First-principles data

r²SCAN run on wurtzite GaN [P63mc], B on Ga's site next to S on N's site, charge +1, Cs symmetry, local vibrational mode: the 7th highest of 8, mostly of atoms other than the defect's B, in a phonon gap (remark: its lab check passed, but had no case like this) finished: isotope shift of the harmonic wavenumber (¹⁰B in place of ¹¹B at the defect's B) = 0.5 cm-1, isotope shift of the harmonic wavenumber (³⁴S in place of ³²S at an S 2.09 Å from the defect's B) = -8.0 cm-1
HSE06-D3(BJ)//r2SCAN+rVV10 with a ωB97M-V cluster correction run on dimer-reconstructed Ge(100)-(2×1) surface with each dimer atom capped by one F, etch step (*Ge)2(*GeF)GeF + F(g) → (*Ge)2GeF2 + *GeF• (F• breaking the Ge-Ge dimer bond), in-plane supercell area: 1.28 nm2 (remark: not checked against measurements) finished: reaction energy (from the separated reactants to the product) = -3.65 eV
HSE06-D3(BJ)//r2SCAN+rVV10 run on Si(110), with one F on each top Si atom, etch step (*Si)(*SiF)2SiF + HCl(g) → (*Si)(*SiF)SiClF + *SiHF (HCl breaking the Si-Si chain bond), 1.25 nm² cell (remark: its k-points omit Γ, so the gap may be too wide) finished: computed gap of the thin slab with its surface states (before the step) = 2.43 eV, highest occupied level of the slab (before the step, relative to vacuum) = -7.38 eV, lowest unoccupied level of the slab (before the step, relative to vacuum) = -4.95 eV, computed gap of the thin slab with its surface states (at the transition state) = 2.36 eV, computed gap of the thin slab with its surface states (with the products adsorbed) = 2.45 eV
ωB97M-V/C-PCM//B3LYP-D4 run on NH3-assisted water attack on B(OH)F–OSi(OH)3 with B–O bond rupture in the aqueous phase (molecular model of borosilicate glass), 3 additional explicit water molecules, 1 M etchant, associative mechanism (remark: this method missed its lab check; in ωB97M-V/SMD it lies below a neighboring minimum, so is no barrier from that side) finished: Gibbs energy of the second transition state relative to the separated reactants (H transfer, 25 °C) = 4.1 kJ/mol
rev-vdW-DF2 run on single Sn atom adsorbed on the pristine β-Mo2N(001) surface (remark: the same calculation in r2SCAN+rVV10 missed its lab check on barriers) finished: hopping diffusion barrier in the easiest direction = 0.994 eV
HSE run on zircon (ZrSiO4), complex of La substituting for Zr and a H interstitial, charge -1, spin 1/2, about C1 symmetry, nucleus: La with 8 O at 2.31 to 2.57 Å, part of the defect, 3.74 Å from the atom with the most spin (remark: this charge is never the stable one) finished: net spin on the atom (in its Voronoi cell) = 0.002 electrons, net d spin on the atom (in its PAW sphere) = 0.001 electrons, net f spin on the atom (in its PAW sphere) = 0.001 electrons
r²SCAN run on amorphous In-Ga-Zn oxide (In:Ga:Zn = 1:3:6), Zn atom (bonded to 4 O; to 5 O without the defect; 2.81 Å from the defect) at interstitial H (charge +1; as a hydroxyl; nearest metals Ga at 2.4 Å, Ga at 2.5 Å, Zn at 2.8 Å, In at 3.4 Å and Zn at 3.5 Å) (remark: such values missed their lab check; a learned potential made the glass) finished: quadrupole coupling C_Q of ⁶⁷Zn = -26.8 MHz, field-gradient asymmetry η = 0.88
r²SCAN run on amorphous In-Ga-Zn oxide (In:Ga:Zn = 3:2:1), O atom (bonded to 2 In and 1 Ga at 1.90 to 2.20 Å), defect-free, quenched sample 7 (remark: such values missed their lab check; a learned potential made the glass; the sign means little, as η is near 1) finished: quadrupole coupling C_Q of ¹⁷O = 5.16 MHz, field-gradient asymmetry η = 0.92